Computed values

At the SevenNet-0 (machine-learned potential) level, Co4GeSi3 [R3] (biaxial ε∥ = -1.5%, (0001) plane) shows a cell volume per atom of 11.1 Å³/atom.
At the PET-OMat-S (machine-learned potential) level, PtIrNi2Si2 [P3m1] shows an E_form of -0.48 eV/atom.